Calculated properties

[DFT-HSE06] SiO2/Si(001) interface, Si atom (bonded to 3 Si at 2.34 to 2.40 Å and 1 As at 2.39 Å; bonded to the added As; 1.9 Å into the Si from the interface) at a Si dangling bond (backed by three Si, a model of the Pb1 centre) with As in place of the Si (charge 0; 0.5 Å into the Si from the interface) in a stack (remark: one small model of the interface): ground-state Si partial charge from intrinsic atomic orbitals = -0.01 e